Task: estimate the RPBE result for Zn at the Σ11 (113)[1-10] symmetric tilt grain boundary in fcc Rh (1.19 solute atoms per nm²) (remark: the same calculation in r2SCAN missed its lab check).
Answer: ΔE_seg of the lowest-energy segregation site vs. the most stable bulk Rh site (negative = favourable) -0.13 eV